Calculations on the (013) facet of alpha-lanthanum sulfide with r²SCAN (remark: on (013), next to La and S) yield a barrier to splitting adsorbed H2 in r2SCAN of 0.57 eV, a barrier to splitting gaseous H2 in r2SCAN of 0.468 eV, an energy of H2's fragments side by side in r2SCAN of -0.01 eV and a transition-state energy for splitting H2 in r2SCAN of 0.47 eV.

With r²SCAN, we obtain for the (01-15) facet of eta-Hf3N2 (remark: on (01−15), next to Hf) a barrier to splitting adsorbed H2 in r2SCAN of 0.04 eV, an energy of H2's fragments side by side in r2SCAN of -1.79 eV and a transition-state energy for splitting H2 in r2SCAN of -0.15 eV.

With r²SCAN, we obtain for the (001) surface of Ti4NbN4 (I4/m) (remark: on (001), next to Ti) a barrier to splitting adsorbed H2 in r2SCAN of 0.43 eV, a barrier to splitting gaseous H2 in r2SCAN of 0.312 eV and a transition-state energy for splitting H2 in r2SCAN of 0.31 eV.

Calculations on the (01-12) facet of 3R-copper aluminum oxide with r²SCAN (remark: on (01−12), next to Cu and O) yield a barrier to splitting adsorbed H2 in r2SCAN of 1.08 eV, a barrier to splitting gaseous H2 in r2SCAN of 0.993 eV, an energy of H2's fragments side by side in r2SCAN of 0.59 eV and a transition-state energy for splitting H2 in r2SCAN of 0.99 eV.